{"compound": "InAlN2", "space_group": "R3m", "method": "DFT-PBEsol", "orientationally averaged effective hole mass (harmonic average) [m_e]": 0.333}
{"compound": "Sb4GaVO10", "space_group": "Cm", "system": "-2.4% biaxial strain in the (001) plane", "method": "DFT (LDA)", "remark": "doubtful", "orientationally averaged effective hole mass (harmonic average) [m_e]": 2.711}
{"compound": "tetragonal SnZrO₃", "space_group": "P4mm, tetragonal", "method": "DFT-r2SCAN", "orientationally averaged effective hole mass (harmonic average) [m_e]": 0.544}
{"compound": "NaLiVNbS6", "space_group": "R3", "method": "DFT-PBEsol", "orientationally averaged effective hole mass (harmonic average) [m_e]": 0.845}
{"compound": "W2MoO9", "space_group": "Cmmm", "system": "-1.2% uniaxial strain along [010]", "method": "DFT-PBEsol", "remark": "doubtful: the gap is so narrow that the bands may be inverted", "orientationally averaged effective hole mass (harmonic average) [m_e]": 1.865}
{"compound": "hexagonal boron phosphide", "space_group": "P6̄m2, hexagonal", "system": "-1% equibiaxial strain in (0001)", "method": "DFT-r2SCAN", "remark": "doubtful: the k-points may have missed a band edge, or a crossing of bands", "orientationally averaged effective hole mass (harmonic average) [m_e]": 0.344}
{"compound": "In2ClI", "space_group": "Amm2", "method": "rev-vdW-DF2", "orientationally averaged effective hole mass (harmonic average) [m_e]": 0.324}
{"compound": "WMo3O12", "space_group": "Pm", "method": "DFT-r2SCAN", "orientationally averaged effective hole mass (harmonic average) [m_e]": 1.749}
{"compound": "trigonal ZnSnS₃", "space_group": "P3m1, trigonal", "system": "P3m1 before relaxation", "method": "revPBE+D3", "orientationally averaged effective hole mass (harmonic average) [m_e]": 0.414}
{"compound": "monoclinic ordered W₀.₅Mo₀.₅SSe", "space_group": "Pm, monoclinic", "system": "-1.5% equibiaxial strain in (001)", "method": "revPBE", "orientationally averaged effective hole mass (harmonic average) [m_e]": 0.814}
{"compound": "In3GaSe4", "space_group": "Pm", "system": "-1.2% uniaxial strain along [100]", "method": "PBE+D3(BJ)", "orientationally averaged effective hole mass (harmonic average) [m_e]": 0.134, "strain energy per atom [meV per atom]": 0.787, "uniaxial stress (tension positive) [GPa]": -0.727}
{"compound": "Cd5S4Se", "space_group": "Imm2", "system": "+2.4% uniaxial strain along [001], other dimensions held", "method": "DFT-PBEsol", "orientationally averaged effective hole mass (harmonic average) [m_e]": 0.255, "strain energy per atom [meV per atom]": 2.664, "uniaxial stress (tension positive) [GPa]": 1.686}